amorphous oxide with a metal composition of In:Ga:Zn = 2:1:2, O atom (bonded to 2 In and 1 Ga at 1.85 to 2.16 Å), melt-quench model no. 6, without defects; r2SCAN (remark: such values missed their lab check; a learned potential made the glass); oxygen-17 quadrupolar coupling C_Q 4.56 MHz; asymmetry parameter of the nuclear quadrupole interaction 0.48
β-Si3N4 (P63/m, No. 176), C–Ti complex (C_Si–Ti_Si), charge -3, spin 1/2, about C1 symmetry, nucleus: Si with 4 N at 1.65 to 1.75 Å, 3.08 Å from the atom with the most spin; DD-PBE0 on HSE06 geometries; integrated spin magnetization in the atom's Voronoi volume 0.004 electrons
Rh (Fm-3m, No. 225), Mn solute atom at the (111) surface, stepped (332) slab, no reconstruction, step type: B (close-packed, triangular microfacet), terrace width: 12.3 Å, coverage: 1 Mn per 8.0 Å of step, adatom site: terrace hcp; PBEsol; perpendicular distance d⊥ above the bulk-terminated terrace 1.81 Å; minimum Mn-Rh distance 2.45 Å
polar orthorhombic HfO2 (Pca21, No. 29), C–N complex (C_O–N_O), charge 0, spin 1/2, on the O site with 4 Hf at a mean 2.18 Å and the O site with 4 Hf at a mean 2.18 Å, about C1 symmetry, nucleus: Hf with 6 O at 2.07 to 2.22 Å and 1 C at 2.37 Å, 2.37 Å from the atom with the most spin; HSE06 (remark: the electron may be partly the host's own; the isotropic part lacks core polarization); hafnium-177 hyperfine interaction tensor eigenvalue closest to zero 64.9 MHz; ¹⁷⁷Hf A-tensor eigenvalue of intermediate magnitude 66.9 MHz; ¹⁷⁷Hf HFC principal value Aii (greatest in magnitude) 83.7 MHz
bond scission step AlCl3* → AlCl2* + Cl* on the Al/Sc-terminated (111) facet of Al3Sc decorated with Al adatoms at 16.4 nm⁻², surface cell area 1.16 nm²; r2SCAN+rVV10//rev-vdW-DF2 (remark: the same calculation in rev-vdW-DF2 missed its lab check on clean surfaces' barriers; the surface itself rearranges; an adsorbed state may be short-lived; further bonds break past the saddle); Ea from the adsorbed reactant 0.44 eV
HfO2:Y (Pca2₁, Y on 12.5% of cation sites, 3.12% of O sites vacant for charge balance), dopants filling adjacent (010) cation planes in turn, no applied stress, Hf28Y4O62 model cell, single-domain crystal, axis convention: 1 the longest axis, 3 parallel to P on the fluorite-referenced branch; LDA (remark: not checked against measurements); d33 piezoelectric coefficient -2.0 pm/V; d31 piezoelectric coefficient -0.1 pm/V; d32 piezoelectric coefficient -2.4 pm/V; d15 piezoelectric coefficient 1.5 pm/V; d24 piezoelectric coefficient 7.3 pm/V; film piezoelectric modulus d33,f under substrate clamping, along c -2.84 pm/V
HfZrO4 (Pc, No. 7), La–vacancy complex (La_Hf–V_O), polar orthorhombic phase, Hf and Zr in alternate (001) planes, charge 0, spin 1/2, on the O site with 2 Hf and 1 Zr at a mean 2.11 Å, about C1 symmetry, nucleus: Zr with 7 O at 2.04 to 2.27 Å, 3.53 Å from the atom with the most spin; DD-PBE0 on HSE06 geometries; ⁹¹Zr quadrupole coupling constant CQ 21.4 MHz; integrated spin magnetization in the atom's Voronoi volume 0.007 electrons
rutile TiO2 (P42/mnm, No. 136), Os incorporated on the Ti sublattice (Os_Ti), charge -1, spin 1/2, about C2h symmetry, nucleus: O with 2 Ti at 1.87 to 1.93 Å and 1 Os at 2.06 Å, 2.06 Å from the atom with the most spin, mean of 2 alike; HSE06; smallest-magnitude principal value of the ¹⁷O hyperfine tensor -0.35 MHz; ¹⁷O A-tensor eigenvalue of intermediate magnitude 0.83 MHz; largest-magnitude principal value of the ¹⁷O hyperfine tensor -1.47 MHz; core spin-polarisation contribution to A_iso(¹⁷O) 0.19 MHz